Q: What does HSE06 give for the (11-20) surface plane of Hf2CN4 [P-3m1] (7.0 Å slab)?
A: The surface formation energy is 1.38 J m-2.

Q: What does PET-MAD-S 1.6 (machine-learned potential) give for the (11-20) surface plane of PbFrCO3F [P-6m2] (13.5 Å slab) (remark: doubtful: the cells may differ in a second way, such as a distortion that only some of them made, so their differences needn't come from the stated change)?
A: The surface formation energy is 0.24 J m-2.

Task: estimate the LDA result for the (100) surface plane of Cu4Ag3 [I4/mmm] (7.1 Å slab) (remark: doubtful: it includes the strain energy of another functional's geometry).
Answer: surface formation energy 1.88 J m-2

Task: estimate the PET-MAD-S 1.6 (machine-learned potential) result for the (100) surface plane of Ga2CuAsTe2 [I-4m2] (10.4 Å slab).
Answer: surface formation energy 0.51 J m-2

Q: What does EAM (force field) give for the (10-11) surface plane of AlCu6 [R-3m] (11.2 Å slab)?
A: The surface formation energy is 1.54 J m-2.

Q: What does r2SCAN+rVV10+SOC give for the (100) surface of GaAlAsSb [Pmm2] (18.8 Å film) (remark: doubtful: it includes the strain energy of another functional's geometry)?
A: The surface formation energy is 0.80 J m-2.

Task: estimate the r2SCAN+D3(BJ)-ATM result for the (100) surface plane of ZrCa2O4 [Pbam] (8.5 Å slab).
Answer: surface formation energy 1.69 J m-2

Task: estimate the r2SCAN+SOC result for the (110) surface plane of RhZr3N [Cmcm] (6.2 Å slab) (remark: doubtful: it includes the strain energy of another functional's geometry).
Answer: surface formation energy 2.02 J m-2

Task: estimate the PBEsol result for the (11-20) surface of Gd2CCl [R-3m] (5.5 Å film).
Answer: surface formation energy 1.32 J m-2

Q: What does PBEsol give for the (010) surface plane of Al5Co4Si [C2/m] (4.0 Å slab)?
A: The surface formation energy is 2.05 J m-2.

Task: estimate the GAM result for the (100) surface plane of Ni2RuW [I-4m2] (3.7 Å slab) (remark: doubtful: it includes the strain energy of another functional's geometry).
Answer: surface formation energy 2.99 J m-2

Q: What does rev-vdW-DF2 give for the (0001) surface plane of Rh [R-3m] (19.6 Å slab) (remark: doubtful: it includes the strain energy of another functional's geometry)?
A: The surface formation energy is 2.36 J m-2.